Calculated properties

An O atom (bonded to 2 In and 1 Ga; 3.84 Å from the defect) at interstitial H (charge -1; as a hydroxyl; nearest metals Zn at 2.5 Å, In at 2.6 Å, In at 2.7 Å, In at 2.7 Å and In at 2.7 Å) in a-InGaZnO₄ (cooling rate 3 K/ps) was studied in LAK on r2SCAN geometries (remark: such values missed their lab check; a learned potential made the glass; metals trap two of the electrons, and in HSE06 such forms are almost never as stable as charge +1; includes a lasting rearrangement of the glass), where its oxygen-17 quadrupolar coupling C_Q equals 4.98 MHz. Within HSE06 on r2SCAN geometries, an O atom (neighbours Ga at 1.83 Å (which has 4 O), In at 2.08 Å (6 O), In at 2.12 Å (5 O); 2.74 Å from the defect) at interstitial H (charge -1; as H on metal; nearest metals Zn at 1.6 Å, In at 2.4 Å, Ga at 2.9 Å, In at 3.0 Å and In at 3.0 Å) in non-crystalline In–Ga–Zn oxide with [In]:[Ga]:[Zn] = 4:1:1 (remark: such values missed their lab check; a learned potential made the glass; usually not the lowest form at this charge) is found to have an oxygen-17 quadrupolar coupling C_Q of 5.60 MHz and an EFG asymmetry parameter η of 0.66. Within HSE06 on r2SCAN geometries, an O atom (bonded to 4 Zn; 2.85 Å from the defect) at an O vacancy holding two H (charge 0; as two H on metals; the missing O was bonded to 2 In and 2 Zn; nearest metals Zn at 2.1 Å, Zn at 2.1 Å, In at 2.2 Å, In at 2.8 Å and Zn at 3.2 Å) in a-InZnO (In:Zn = 1:5) (remark: such values missed their lab check; a learned potential made the glass; the sign means little, as η is near 1) is found to have an oxygen-17 quadrupolar coupling C_Q of 1.54 MHz. An O atom (bonded to 2 In and 1 Ga; 3.55 Å from the defect) at an O vacancy (charge +2; the missing O was bonded to 2 In, 1 Ga and 1 Zn; nearest metals In at 2.4 Å, In at 2.5 Å, Ga at 2.6 Å, Zn at 2.9 Å and Zn at 3.0 Å) in amorphous In-Ga-Zn oxide (In:Ga:Zn = 3:2:1) was studied in LAK on r2SCAN geometries (remark: such values missed their lab check; a learned potential made the glass), where its oxygen-17 quadrupolar coupling C_Q equals 3.55 MHz. An O atom (bonded to 1 Ga and 3 Zn; 3.89 Å from the defect) at interstitial H (charge +1; as a hydroxyl; nearest metals Zn at 2.2 Å, Ga at 2.3 Å, Zn at 2.4 Å, Zn at 2.6 Å and Ga at 2.6 Å) in a-GaZnO (Ga:Zn = 1:1) was studied in LAK on r2SCAN geometries (remark: such values missed their lab check; a learned potential made the glass), where its oxygen-17 quadrupolar coupling C_Q equals 2.85 MHz. An O atom (bonded to 4 Zn; 3.44 Å from the defect) at an O vacancy (charge 0; the missing O was bonded to 1 Ga and 3 Zn; nearest metals Zn at 1.4 Å, Ga at 1.6 Å, Zn at 2.4 Å, Zn at 2.6 Å and Zn at 3.3 Å) in amorphous In-Ga-Zn oxide (In:Ga:Zn = 1:3:6) was studied in HSE06 on r2SCAN geometries (remark: such values missed their lab check; a learned potential made the glass; includes a lasting rearrangement of the glass), where its oxygen-17 quadrupolar coupling C_Q equals -1.85 MHz. An O atom (bonded to 3 In and 1 Ga; 2.73 Å from the defect) at interstitial H (charge +1; as a hydroxyl; nearest metals In at 2.5 Å, In at 2.6 Å, In at 2.8 Å, In at 2.9 Å and Ga at 3.1 Å) in amorphous In-Ga-Zn oxide (In:Ga:Zn = 2:3:1) was studied in LAK on r2SCAN geometries (remark: such values missed their lab check; a learned potential made the glass), where its oxygen-17 quadrupolar coupling C_Q equals 2.62 MHz. Within LAK on r2SCAN geometries, an O atom (bonded to 2 In and 2 Ga at 1.89 to 2.28 Å) in amorphous In-Ga oxide (In:Ga = 1:1) (defect-free, quenched sample 8) (remark: such values missed their lab check; a learned potential made the glass) is found to have an oxygen-17 quadrupolar coupling C_Q of -2.75 MHz. Within r2SCAN, an O atom (bonded to 4 In; 3.31 Å from the defect) at an O vacancy (charge 0; the missing O was bonded to 4 In; nearest metals In at 1.7 Å, In at 2.0 Å, In at 2.3 Å, In at 2.7 Å and In at 3.4 Å) in amorphous In2O3 (remark: such values missed their lab check; a learned potential made the glass) is found to have an oxygen-17 quadrupolar coupling C_Q of 2.33 MHz and an EFG asymmetry parameter η of 0.75. An O atom (bonded to 3 In and 1 Ga at 1.88 to 2.34 Å) in a-InGaO (In:Ga = 2:1) (defect-free, quenched sample 4) was studied in r2SCAN with semicore states (remark: such values missed their lab check; a learned potential made the glass), where its oxygen-17 quadrupolar coupling C_Q equals -2.56 MHz. Within HSE06 on r2SCAN geometries, an O atom (bonded to 1 Ga and 3 Zn; 3.94 Å from the defect) at interstitial H (charge -1; as a hydroxyl; nearest metals Ga at 2.3 Å, Ga at 2.5 Å, Ga at 2.5 Å, Zn at 3.0 Å and Zn at 3.5 Å) in a-GaZnO (Ga:Zn = 1:2) (remark: such values missed their lab check; a learned potential made the glass; metals trap two of the electrons, and in HSE06 such forms are almost never as stable as charge +1) is found to have an oxygen-17 quadrupolar coupling C_Q of -2.82 MHz. An O atom (bonded to 3 Ga; to 2 Ga and 1 Zn without the defect; 1.93 Å from the defect) at an O vacancy (charge 0; the missing O was bonded to 3 Ga; nearest metals Ga at 1.5 Å, Ga at 1.9 Å, Ga at 2.2 Å, Ga at 3.1 Å and Zn at 3.4 Å) in a-GaZnO (Ga:Zn = 2:1) was studied in r2SCAN (remark: such values missed their lab check; a learned potential made the glass; includes a lasting rearrangement of the glass), where its oxygen-17 quadrupolar coupling C_Q equals 5.44 MHz and its EFG asymmetry parameter η equals 0.66. Within HSE06 on r2SCAN geometries, an O atom (bonded to 1 In and 2 Zn; 3.43 Å from the defect) at interstitial H (charge -1; as a hydroxyl; nearest metals Zn at 2.5 Å, Zn at 2.7 Å, In at 2.7 Å, In at 3.0 Å and In at 3.0 Å) in a-InZnO (In:Zn = 2:1) (remark: such values missed their lab check; a learned potential made the glass; the structure isn't a minimum in HSE06; it may ionize in a larger cell; metals trap two of the electrons, and in HSE06 such forms are almost never as stable as charge +1; includes a lasting rearrangement of the glass) is found to have an oxygen-17 quadrupolar coupling C_Q of -2.05 MHz. An O atom (bonded to 1 In and 3 Zn; 3.37 Å from the defect) at an O vacancy holding one H (charge +1; as H on metal; the missing O was bonded to 1 In and 3 Zn; nearest metals Zn at 1.8 Å, In at 2.1 Å, Zn at 2.5 Å, Zn at 2.6 Å and Zn at 2.9 Å) in a-InZnO (In:Zn = 1:3) was studied in LAK on r2SCAN geometries (remark: such values missed their lab check; a learned potential made the glass), where its oxygen-17 quadrupolar coupling C_Q equals 4.04 MHz. An O atom (bonded to 3 In; 3.15 Å from the defect) at an O vacancy (charge 0; the missing O was bonded to 2 In and 2 Zn; nearest metals In at 1.6 Å, Zn at 1.9 Å, In at 2.2 Å, Zn at 2.7 Å and In at 3.8 Å) in amorphous In-Zn oxide (In:Zn = 5:1) was studied in LAK on r2SCAN geometries (remark: such values missed their lab check; a learned potential made the glass; it may ionize in a larger cell), where its oxygen-17 quadrupolar coupling C_Q equals 2.53 MHz. Within r2SCAN, an O atom (bonded to 2 Ga; 2.83 Å from the defect) at an O vacancy holding one H (charge +1; as H on metal; the missing O was bonded to 1 In and 2 Ga; nearest metals Ga at 1.6 Å, Ga at 2.0 Å, In at 2.5 Å, Ga at 3.3 Å and Ga at 3.6 Å) in amorphous In-Ga oxide (In:Ga = 1:5) (remark: such values missed their lab check; a learned potential made the glass) is found to have an oxygen-17 quadrupolar coupling C_Q of -5.39 MHz and an EFG asymmetry parameter η of 0.69. Within LAK on r2SCAN geometries, an O atom (bonded to 2 In and 2 Zn; 3.83 Å from the defect) at an O vacancy with one H 2.4 Å away (charge -1; as H on metal; the missing O was bonded to 2 In and 2 Zn; the metals nearest to the vacant site are In at 1.8 Å, Zn at 2.2 Å, In at 2.4 Å, Zn at 2.4 Å and Zn at 3.5 Å) in a-InZnO (In:Zn = 1:2) (remark: such values missed their lab check; a learned potential made the glass; it may ionize in a larger cell; metals trap two of the electrons, and in HSE06 such forms are almost never as stable as charge +1) is found to have an oxygen-17 quadrupolar coupling C_Q of 1.43 MHz. An O atom (bonded to 2 Ga and 1 Zn at 1.82 to 2.00 Å) in a-GaZnO (Ga:Zn = 5:1) (defect-free, quenched sample 7) was studied in LAK on r2SCAN geometries (remark: such values missed their lab check; a learned potential made the glass), where its oxygen-17 quadrupolar coupling C_Q equals 5.38 MHz. Within LAK on r2SCAN geometries, an O atom (bonded to 3 In at 2.07 to 2.08 Å) in non-crystalline In–Ga–Zn oxide with [In]:[Ga]:[Zn] = 3:1:1 (defect-free, quenched sample 7) (remark: such values missed their lab check; a learned potential made the glass) is found to have an oxygen-17 quadrupolar coupling C_Q of 5.13 MHz. An O atom (bonded to 3 Ga; 3.35 Å from the defect) at interstitial H (charge +1; as a hydroxyl; nearest metals Ga at 2.5 Å, Ga at 2.6 Å, Ga at 2.8 Å, Ga at 2.9 Å and In at 3.1 Å) in a-InGaO (In:Ga = 1:2) was studied in HSE06 on r2SCAN geometries (remark: such values missed their lab check; a learned potential made the glass; includes a lasting rearrangement of the glass), where its oxygen-17 quadrupolar coupling C_Q equals 5.79 MHz. Within r2SCAN, an O atom (bonded to 4 In; 3.94 Å from the defect) at an O vacancy holding two H (charge +2; as one H on metal and a hydroxyl; the missing O was bonded to 3 In and 1 Ga; nearest metals Ga at 2.0 Å, In at 2.1 Å, In at 2.2 Å, In at 2.4 Å and In at 3.6 Å) in a-InGaO (In:Ga = 3:1) (remark: such values missed their lab check; a learned potential made the glass) is found to have an oxygen-17 quadrupolar coupling C_Q of 3.04 MHz and an EFG asymmetry parameter η of 0.32. Within LAK on r2SCAN geometries, an O atom (bonded to 1 In, 1 Ga and 1 Zn; 3.01 Å from the defect) at an O vacancy holding one H (charge +1; as H on metal; the missing O was bonded to 1 Ga and 2 Zn; nearest metals Ga at 1.8 Å, Zn at 1.9 Å, Zn at 2.1 Å, Zn at 2.9 Å and Ga at 3.3 Å) in non-crystalline In–Ga–Zn oxide with [In]:[Ga]:[Zn] = 2:1:3 (remark: such values missed their lab check; a learned potential made the glass) is found to have an oxygen-17 quadrupolar coupling C_Q of 2.85 MHz. Within r2SCAN, an O atom (bonded to 3 Ga; 3.74 Å from the defect) at an O vacancy (charge 0; the missing O was bonded to 3 Ga; nearest metals Ga at 1.6 Å, Ga at 1.8 Å, Ga at 2.1 Å, Ga at 3.1 Å and Ga at 3.3 Å) in amorphous Ga₂O₃ (a-Ga₂O₃) (remark: such values missed their lab check; a learned potential made the glass) is found to have an oxygen-17 quadrupolar coupling C_Q of 5.86 MHz and an EFG asymmetry parameter η of 0.69. Within r2SCAN with semicore states, an O atom (bonded to 4 Zn at 1.93 to 2.01 Å) in a-GaZnO (Ga:Zn = 1:5) (defect-free, quenched sample 7) (remark: such values missed their lab check; a learned potential made the glass) is found to have an oxygen-17 quadrupolar coupling C_Q of -2.83 MHz. Within HSE06 on r2SCAN geometries, an O atom (bonded to 3 Ga; 3.17 Å from the defect) at interstitial H (charge -1; as a hydroxyl; nearest metals Ga at 2.4 Å, Zn at 2.4 Å, Ga at 2.5 Å, Ga at 2.5 Å and In at 2.8 Å) in non-crystalline In–Ga–Zn oxide with [In]:[Ga]:[Zn] = 1:4:1 (remark: such values missed their lab check; a learned potential made the glass; metals trap two of the electrons, and in HSE06 such forms are almost never as stable as charge +1) is found to have an oxygen-17 quadrupolar coupling C_Q of 5.63 MHz. An O atom (bonded to 1 In, 1 Ga and 1 Zn at 1.81 to 2.14 Å) in non-crystalline In–Ga–Zn oxide with [In]:[Ga]:[Zn] = 1:2:1 (defect-free, quenched sample 7) was studied in LAK on r2SCAN geometries (remark: such values missed their lab check; a learned potential made the glass), where its oxygen-17 quadrupolar coupling C_Q equals 4.90 MHz. Within r2SCAN with semicore states, an O atom (bonded to 3 In and 1 Ga at 1.90 to 2.41 Å) in non-crystalline In–Ga–Zn oxide with [In]:[Ga]:[Zn] = 10:1:1 (defect-free, quenched sample 6) (remark: such values missed their lab check; a learned potential made the glass; the sign means little, as η is near 1) is found to have an oxygen-17 quadrupolar coupling C_Q of 2.33 MHz. An O atom (bonded to 1 In and 3 Zn; 3.28 Å from the defect) at an O vacancy holding one H (charge +1; as H on metal; the missing O was bonded to 1 In and 2 Zn; nearest metals Zn at 1.7 Å, Zn at 1.9 Å, In at 2.2 Å, Zn at 3.3 Å and Zn at 3.5 Å) in amorphous In-Zn oxide (In:Zn = 1:1) was studied in HSE06 on r2SCAN geometries (remark: such values missed their lab check; a learned potential made the glass), where its oxygen-17 quadrupolar coupling C_Q equals -2.68 MHz. Within r2SCAN, an O atom (bonded to 2 In and 1 Zn; 3.95 Å from the defect) at an O vacancy with one H 3.7 Å away (charge -1; as H on metal; the missing O was bonded to 1 In, 1 Ga and 1 Zn; the metals nearest to the vacant site are In at 2.2 Å, In at 2.6 Å, Ga at 3.3 Å, Zn at 3.6 Å and Ga at 3.8 Å) in amorphous In-Ga-Zn oxide (In:Ga:Zn = 2:1:1) (remark: such values missed their lab check; a learned potential made the glass; it may ionize in a larger cell; metals trap two of the electrons, and in HSE06 such forms are almost never as stable as charge +1; includes a lasting rearrangement of the glass) is found to have an oxygen-17 quadrupolar coupling C_Q of 4.95 MHz and an EFG asymmetry parameter η of 0.38.